Computed values

## Ge5Sn (space group P3m1), neutral Ge vacancy (site 4 of 5), 24-atom cell, Sn-rich
PBE results
E_form: 2.12 eV

## ordered Sn0.5Si0.5O2 (space group P-42_1m, no. 113), neutral antisite Sn on the Si sublattice, 24-atom cell, from the pure elements
PET-OMat-S (machine-learned potential) results
E_form: 3.31 eV

## ScAlCTe (space group R3m), neutral Sc vacancy, 28-atom cell, from the pure elements
PBE results
remark: doubtful: it includes the strain energy of another functional's geometry
E_form: 5.82 eV

## ordered HfSn0.25Ge0.25Si0.5O4 (space group P-4m2, no. 115), neutral vacant O site (site 3 of 4), 24-atom cell, from the pure elements
TPSS results
remark: doubtful: it includes the strain energy of another functional's geometry
E_form: 3.20 eV

## gallium monosulfide (space group R-3m, no. 166), neutral interstitial F, under +2.4% of biaxial strain in the (0001) plane, 64-atom cell, S-rich
PET-MAD-S 1.6+D3(BJ) (machine-learned potential) results
E_form: -3.06 eV

## HfZr2CN2 (space group P3m1, no. 156), neutral vacant Hf site, 24-atom cell, from the pure elements
PBE results
E_form: 5.13 eV

## CdMgZn2S4 (space group P3m1), neutral Mg-on-S antisite (next to 1 Mg and 3 Zn), 32-atom cell, from the pure elements
PBEsol results
E_form: 4.47 eV

## Sb2SSeTe (space group R3m, no. 160), neutral antisite Se on the S sublattice, 35-atom cell, from the pure elements
PET-OMat-S+D3(BJ) (machine-learned potential) results
E_form: 0.16 eV

## SnSi5C6 (space group P3m1, no. 156), neutral vacant Si site (site 3 of 5), 48-atom cell, from the pure elements
r2SCAN+rVV10 results
remark: doubtful: it includes the strain energy of another functional's geometry
E_form: 7.20 eV

## ordered InP0.25As0.75 (space group Pmm2, no. 25), neutral In self-interstitial, 32-atom cell, from the pure elements
PBE results
remark: doubtful: it includes the strain energy of another functional's geometry
E_form: 3.52 eV

## Ti2NbAl9 (space group C2/m), neutral Ti vacancy, 36-atom cell, from the pure elements
vdW-DF-cx results
remark: doubtful: it includes the strain energy of another functional's geometry
E_form: 2.43 eV

## ordered Mg0.4Zn0.6S0.8Se0.2 (space group Cm, no. 8), neutral vacant Mg site (next to 4 S), 30-atom cell, from the pure elements
PBEsol results
E_form: 5.70 eV

## ordered Ga0.25Al0.75N (space group P-42m, no. 111), neutral vacant Al site (site 1 of 2), under -3% of biaxial strain in the (001) plane, 32-atom cell, from the pure elements
PBE results
remark: doubtful: it includes the strain energy of another functional's geometry
E_form: 8.87 eV

## ordered W0.25Mo0.75Te2 (space group Pmm2, no. 25), neutral vacant Mo site (site 1 of 3), 24-atom cell, from the pure elements
PET-OMat-S (machine-learned potential) results
remark: doubtful: it includes the strain energy of another functional's geometry
E_form: 2.90 eV

## ordered BaZr0.5Ti0.5O3 (space group P4mm, no. 99), neutral vacant O site (next to 1 Ti), 30-atom cell, from the pure elements
PBEsol results
E_form: 5.59 eV

## GaBAsSb (space group R3m), neutral Ga interstitial, 28-atom cell, from the pure elements
MACE-MPA-0 (machine-learned potential) results
E_form: 1.51 eV

## In2AlNP2 (space group P3m1, no. 156), neutral vacant Al site, 24-atom cell, from the pure elements
LDA results
remark: doubtful: it includes the strain energy of another functional's geometry
E_form: 2.70 eV

## sodium acid fluoride (space group I4/mcm, no. 140), neutral vacant Na site, 32-atom cell, from the pure elements
RPBE results
remark: doubtful: it includes the strain energy of another functional's geometry
E_form: 6.09 eV

## ordered Ta0.25Nb0.75S2 (space group P2/m, no. 10), neutral vacant Nb site (site 3 of 3), 24-atom cell, from the pure elements
PET-OMAD-S (machine-learned potential) results
remark: doubtful: it includes the strain energy of another functional's geometry
E_form: 4.97 eV

## ordered Mg0.5Hg0.5S (space group R3m, no. 160), neutral vacant S site (next to 3 Hg and 1 Mg), 28-atom cell, from the pure elements
vdW-DF-C09 results
remark: doubtful: it includes the strain energy of another functional's geometry
E_form: 2.29 eV

## HfTi5N6 (space group P-3m1, no. 164), neutral vacant Ti site (site 1 of 3), 48-atom cell, from the pure elements
PET-MAD-S 1.6 (machine-learned potential) results
E_form: 3.42 eV

## MoSiC2 (space group R3m, no. 160), neutral vacant Si site, 28-atom cell, from the pure elements
PBEsol results
remark: doubtful: it includes the strain energy of another functional's geometry
E_form: 4.01 eV

## Sr3VRuO7 (space group I4mm, no. 107), neutral vanadium self-interstitial, 24-atom cell, from the pure elements
r2SCAN results
remark: doubtful: it includes the strain energy of another functional's geometry
E_form: 3.22 eV

## InGaO3 (space group R3c, no. 161), neutral vacant Ga site, 40-atom cell, from the pure elements
PBE+D3(BJ) results
remark: doubtful: it includes the strain energy of another functional's geometry
E_form: 8.72 eV

## half-Heusler TiPtGe (space group F-43m, no. 216), neutral vacant Pt site, 24-atom cell, from the pure elements
PBEsol results
remark: doubtful: it includes the strain energy of another functional's geometry
E_form: 3.65 eV

## KBa3Ru2O9 (space group P6_3/mmc, no. 194), neutral vacant O site (6-fold site), 30-atom cell, from the pure elements
LDA results
remark: doubtful: it includes the strain energy of another functional's geometry
E_form: 3.29 eV

## rock-salt ZrN (space group Fm-3m), neutral H interstitial, 32-atom cell, Zr-rich
rev-vdW-DF2 results
remark: doubtful: it includes the strain energy of another functional's geometry
E_form: 1.56 eV

## LiAgO (space group P-42m, no. 111), neutral antisite Li on the Ag sublattice, 24-atom cell, from the pure elements
PBE results
E_form: -2.25 eV

## B2AsSb (space group P-4m2, no. 115), neutral vacant Sb site, 32-atom cell, from the pure elements
SevenNet-0 (machine-learned potential) results
E_form: 4.10 eV

## NaCl-type lanthanum monoarsenide, neutral vacant La site, 32-atom cell, La-rich
r2SCAN results
E_form: 7.34 eV

## Se (space group P3121), neutral O interstitial, 27-atom cell, from the pure elements
PBE+D3(BJ) results
E_form: 0.23 eV

## Pt3PdSi4 (space group Pm), neutral Pd vacancy, 32-atom cell, from the pure elements
PBEsol results
E_form: 1.82 eV